DFT results

Hg2SO4 (space group P2/c), under biaxial strain of -2% in the (001) plane by r2SCAN+D3(BJ) -> d_max from O to its first coordination shell 1.508 Å, strain along the (001) plane normal 2.655 %
LaTe2 (space group P4/nmm) by SevenNet-0 (machine-learned potential) (remark: doubtful: it includes the strain energy of another functional's geometry) -> enthalpy of formation -1.44 eV per atom
Ta2PbBa3O9 (space group P-3m1) by GGA-PBEsol -> enthalpy of formation -2.78 eV per atom
cubic BiRb3, using the Cs3Bi cell parameters by revPBE+D3(BJ) (remark: doubtful) -> DOS within ~0.2 eV of EF 0.052 states/eV per atom